I3 La2 N1 (C2/c) by r2SCAN → volume per atom 33.1 Å³ per atom